DFT results

TM predicts that Al$_{6}$CoRu$_{5}$ [#123] has a density of states within about 0.4 eV of the Fermi level of 0.711 states/eV per atom. DFT (r2SCAN) predicts that Cu$_{3}$NiNb$_{3}$Ti [#25] has a density of states within about 0.4 eV of the Fermi level of 0.712 states/eV per atom and an energy of mixing from Ti4NiCu3 and Nb4NiCu3 in the Pmm2 structure of 2.354 meV/atom. r2SCAN+SOC gives a lead dopant on a zirconium site (Pb$_\text{Zr}$) in TiZrHf$_{2}$N$_{4}$ [#123] (substitution level 1/4) a density of states within about 0.4 eV of the Fermi level of 0.341 states/eV per atom. DFT (PBEsol) predicts that a tantalum dopant on a calcium site (Ta$_\text{Ca}$) in Pd$_{2}$CaSb [#62] (substitution level 1/8) has a density of states within about 0.4 eV of the Fermi level of 0.355 states/eV per atom. LAK predicts that a neutral Ca vacancy (13-fold site) in Ca3Mg2Ag [P4/mmm] (24-atom cell) has a density of states within about 0.4 eV of the Fermi level of 0.686 states/eV per atom. hybrid DFT (HSE06) predicts that an iron dopant on a nickel site (Fe$_\text{Ni}$) in Cu$_{2}$NiIrSc$_{4}$ [#166] (substitution level 1/4) has a density of states within about 0.4 eV of the Fermi level of 0.513 states/eV per atom. hybrid DFT (HSE06) gives a tellurium dopant on an arsenic site (Te$_\text{As}$) in Sc$_{4}$PAsSb$_{2}$ [#10] (substitution level 1/4) a density of states within about 0.4 eV of the Fermi level of 0.159 states/eV per atom. r2SCAN+rVV10 gives a neutral missing sulfur atom (v$_\text{S}$) (next to 3 Mo) in MoZrS$_{2}$Te$_{2}$ [#156] (24-site supercell) a density of states within about 0.4 eV of the Fermi level of 0.490 states/eV per atom. DFT (PBEsol) predicts that a gold dopant on an indium site (Au$_\text{In}$) in A15 InNb$_{3}$ (25% Au doping) has a density of states within about 0.4 eV of the Fermi level of 1.241 states/eV per atom. TM predicts that NiMo$_{7}$ [#229] has a density of states within about 0.4 eV of the Fermi level of 0.866 states/eV per atom. vdW-DF2 gives a neutral zinc-on-zirconium antisite (Zn$_\text{Zr}$) in Zn$_{3}$Zr$_{2}$ [#127] (30-site supercell) a density of states within about 0.4 eV of the Fermi level of 0.623 states/eV per atom. DFT (PBEsol) predicts that AlV$_{4}$MgC$_{2}$ [#187] has a density of states within about 0.4 eV of the Fermi level of 0.625 states/eV per atom. hybrid DFT (HSE06) predicts that a neutral missing carbon atom (v$_\text{C}$) (site 3 of 5) in WNbSi$_{3}$C$_{5}$ [#156] (40-site supercell) has a density of states within about 0.4 eV of the Fermi level of 0.258 states/eV per atom. hybrid DFT (HSE06) gives an iron dopant on a titanium site (Fe$_\text{Ti}$) (8-fold site) in Ti$_{5}$Ge$_{3}$ [#193] (substitution level 1/20) a density of states within about 0.4 eV of the Fermi level of 0.399 states/eV per atom, a spin polarisation near the Fermi level of -5.04 % and a largest spin moment on one atom of 3.123 μB. As measured, FeGe (P6/mmm) has an ordered moment of 1.67 μB (hexagonal, for Fe, 4.2 K). PBEsol+SOC gives hexagonal iron monogermanide a density of states within about 0.4 eV of the Fermi level of 0.874 states/eV per atom, a largest spin moment on one atom of 1.337 μB and a largest orbital moment on one atom, in size of 0.044 μB. DFT (r2SCAN) predicts that NiFe$_{5}$Hf$_{6}$ [#12] has a density of states within about 0.4 eV of the Fermi level of 0.576 states/eV per atom. DFT (PBEsol) gives NiCoY$_{6}$Te$_{2}$ [#6] a density of states within about 0.4 eV of the Fermi level of 0.884 states/eV per atom and an energy of mixing from Y3CoTe and Y3NiTe in the P21/m structure of -0.161 meV/atom. DFT (r2SCAN) predicts that a neutral In-on-Au antisite (site 3 of 7) in Au12CuIn3 [Amm2] (32-atom cell) has a density of states within about 0.4 eV of the Fermi level of 0.290 states/eV per atom. DFT (LDA) gives a neutral missing palladium atom (v$_\text{Pd}$) in BiPd$_{4}$BaP$_{2}$ [#123] (32-site supercell) a density of states within about 0.4 eV of the Fermi level of 0.560 states/eV per atom. DFT (PBEsol) predicts that a germanium dopant on a silicon site (Ge$_\text{Si}$) (next to 1 Rh, 1 Si and 7 Y) in RhY$_{3}$Si$_{3}$ [#2] (substitution level 1/12) has a density of states within about 0.4 eV of the Fermi level of 0.591 states/eV per atom. AM05 gives Cr$_{2}$Hf [#227] a density of states within about 0.4 eV of the Fermi level of 0.741 states/eV per atom. DFT (PBEsol) predicts that Al substituting for Sn in Ti2ZnSn [P4/mmm] (1 in 8) has a density of states within about 0.4 eV of the Fermi level of 0.806 states/eV per atom. DFT (r2SCAN) gives Sc$_{5}$PBi$_{4}$ [#71] a density of states within about 0.4 eV of the Fermi level of 0.205 states/eV per atom. GAM gives S substituting for Se in Sc5CSe4 [I4/m] (1 in 12) a density of states within about 0.4 eV of the Fermi level of 0.481 states/eV per atom.